DFT results

[transition-state theory on r²SCAN+rVV10 (no better than guessing on published processes)] bare Mo(110) versus amorphous Si3N4 with 4.3 NH2 and 4.3 NH per nm², initial uptake of bis(ethylbenzene)molybdenum after the inhibitor bis(dimethylamino)dimethylsilane (100 Pa; a layer with a one-molecule gap in each cell wherever it stays), precursor at 10 Pa (remark: this method missed its lab check on sticking probabilities; first steps on ideal surfaces, not a film's selectivity; one patch of a glass that a learned potential made; the slab has a lower form; this approach missed its lab check on selectivity; uptake on Mo(110) may be too high; uptake on Si3N4 is rough): log10 of the uptake rate on Mo(110) over that on Si3N4 (150 °C) = 18.2, log10 of the uptake rate on Mo(110) over that on Si3N4 (250 °C) = 16.1, log10 of the uptake rate on Mo(110) over that on Si3N4 (350 °C) = 14.6